DFT results

We ran GGA-PBEsol on Al$_{4}$PAs$_{3}$ [Pmm2, orthorhombic] ((001) in-plane biaxial strain of +2%) (remark: doubtful) and found that its static ε$_{r}$ is 11.5.

We ran GGA-PBEsol on PbSn [Pm$\bar{3}$m, cubic] and found that its volume is 27.8 Å3/atom.

We ran GGA-PBEsol on CdZn$_{2}$S$_{2}$Se [I$\bar{4}$m2, tetragonal] (-1% axial strain in the [100] direction) (remark: doubtful) and found that its static ε$_{r}$ is 9.9.

When MnCuCd$_{2}$ [P4/mmm, tetragonal] ((001) in-plane biaxial strain of +2.4%) is calculated with LDA, the near-Fermi-level density of states (DOS, window half-width ≈ 0.2 eV) is 0.585 states/eV per atom, the spin polarisation near the Fermi level is -50.74 % and the maximum site-projected spin moment is 4.030 Bohr magnetons.

We ran GGA-PBEsol on Cu$_{2}$InScO$_{4}$ [P$\bar{3}$m1, trigonal] and found that its cell parameter a is 3.256 Å, its lattice parameter c is 11.44 Å, its theoretical density is 5.546 g cm⁻³ and its average nearest-neighbor distance is 1.900 Å.

We ran GFN1-xTB (tight binding) on Al$_{3}$PAs$_{2}$ [P6$_{3}$mc, hexagonal] and found that its Voigt–Reuss–Hill shear modulus is 31.05 GPa, its VRH-averaged elastic modulus E is 80.89 GPa, its elastic stiffness constant C$_{11}$ is 113.9 GPa, its elastic stiffness constant C$_{12}$ is 52.95 GPa, its elastic stiffness constant C$_{13}$ is 36.19 GPa and its elastic stiffness constant C$_{33}$ is 137.0 GPa.

When HfTi3AlN3 [P-3m1] (+0.5% uniaxial strain along [0001]) is calculated with LDA, the cell parameter a is 2.992 Å, the lattice parameter c is 23.61 Å, the theoretical density is 7.096 g cm⁻³, the average nearest-neighbor distance is 2.182 Å, the minimum distance from N to its nearest neighbors is 2.051 Å and the maximum first-shell bond length around nitrogen is 2.174 Å.

When GaAl3P3As [R3m] (+1% uniaxial strain along [0001]) is calculated with MACE-MPA-0+D3(BJ) (machine-learned potential), the total energy per atom referenced to zero strain is 0.917 meV/atom and the axial stress under uniaxial loading (tensile positive) is 1.418 GPa.